Simulation summary

According to HSE06, Au₇Mn (space group I4/mmm) has a density of states N(E) averaged over approximately E_F ± 0.4 eV of 0.263 states/eV per atom and a largest atomic spin magnetic moment of 4.625 μ_B.

According to HSE06, CeZnPO (space group R-3m) has a density of states N(E) averaged over approximately E_F ± 0.4 eV of 0.000 states/eV per atom and a largest atomic spin magnetic moment of 0.887 μ_B.